DFT results

r2SCAN + dilute-defect thermodynamics predicts that Al$_{2}$Lu (Fd-3m) (Al excess of 0.2 at.%) (remark: this method missed its lab check on diffusion in compounds; a lower path may exist) has an Arrhenius activation energy of diffusion by Lu interstitials at 300 °C, including defect formation and migration of 7.57 eV.